First-principles data

Crystal	Case	Functional	Remark	¹⁷O C_Q [MHz]
a-InGaZnO<sub>4</sub> cooled at a rate of 3 × 10¹² K/s	O atom (bonded to 2 Ga and 1 Zn; 3.58 Å from the defect) at interstitial H (charge -1; as a hydroxyl; nearest metals Zn at 2.3 Å, Ga at 2.3 Å, In at 2.5 Å, Ga at 2.8 Å and In at 2.8 Å)	HSE06 on r²SCAN geometries	such values missed their lab check; a learned potential made the glass; it may ionize in a larger cell; metals trap two of the electrons, and in HSE06 such forms are almost never as stable as charge +1	5.75